lead cadmium hydride (Pb2CdH6) in I4/mmm, no. 139 by MS2 -> DOS within ~0.2 eV of EF 0.084 states/eV per atom
barium strontium ruthenium sulfide (Ba2SrRuS6) in R-3, no. 148 by PBEsol+SOC -> DOS within ~0.2 eV of EF 0.970 states/eV per atom, largest on-site spin moment 1.191 Bohr magnetons, largest magnitude of the atomic orbital moment μL 0.009 Bohr magnetons
Pt2NiSi3 in R3m by HSE06 hybrid DFT -> DOS within ~0.2 eV of EF 0.288 states/eV per atom
lanthanum dysprosium copper silicide (LaDyCu2Si2) in P-3m1, no. 164 by r²SCAN+SOC (remark: doubtful) -> DOS within ~0.2 eV of EF 0.942 states/eV per atom
Ti2Ta2AgCu5 intermetallic in P4mm, no. 99 by WC -> DOS within ~0.2 eV of EF 0.718 states/eV per atom, spin polarization around the Fermi energy -1.25 %, largest on-site spin moment 0.226 Bohr magnetons
Mg4In4Sn in Cm, on the lattice of Mg4In4Ga by DFT (PBEsol) -> DOS within ~0.2 eV of EF 0.397 states/eV per atom
TiWPt2Al4 intermetallic in Pmm2, no. 25, (001) in-plane biaxial strain of -3% by r2SCAN meta-GGA -> DOS within ~0.2 eV of EF 0.469 states/eV per atom, energy difference ΔE with respect to the unstrained lattice 28.10 meV/atom, average in-plane stress (tensile positive) -10.43 GPa
ruthenium, (0001) in-plane biaxial strain of +1.6% by GW (G0W0@PBEsol) -> DOS within ~0.2 eV of EF 0.770 states/eV per atom, average band velocity magnitude at EF 6.588 10⁵ m/s
barium manganese nickel phosphide (BaMnNiP2) in I-4m2, no. 119, [001], [100] shear strain component = +4.5% by vdW-DF2 -> DOS within ~0.2 eV of EF 0.667 states/eV per atom, energy difference ΔE with respect to the unstrained lattice 4.512 meV/atom, shear stress component 1.611 GPa
titanium indium oxide (Ti6In2O) in P-3m1, no. 164, P-3m1 starting geometry by HSE06 hybrid DFT -> DOS within ~0.2 eV of EF 0.506 states/eV per atom
FeNiSe in P-3m1, on the lattice of FeNiTe by SOGGA -> DOS within ~0.2 eV of EF 0.752 states/eV per atom, spin polarization around the Fermi energy -7.35 %, largest on-site spin moment 2.591 Bohr magnetons, orbital contribution to the magnetic moment of the most magnetic element 0.053 Bohr magnetons
MnFeCoNi in I-4m2, at 3 GPa by DFT (PBEsol) -> DOS within ~0.2 eV of EF 1.153 states/eV per atom, average band velocity magnitude at EF 2.536 10⁵ m/s, spin polarization around the Fermi energy 37.05 %, largest on-site spin moment 1.847 Bohr magnetons, magnetocrystalline anisotropy energy (positive for an easy axis) 0.026 meV/atom, magnetocrystalline anisotropy constant K (K > 0 for an easy axis) 0.413 MJ/m³